Simulation summary

[SevenNet-l3i5 (machine-learned potential)] beta-quartz SiO2: energy relative to the Ama2 structure = 11.85 meV/atom
[DFT-PBEsol] WMo (Cmmm) (remark: doubtful: it includes the strain energy of another functional's geometry): energy relative to the Ama2 structure = -90.55 meV/atom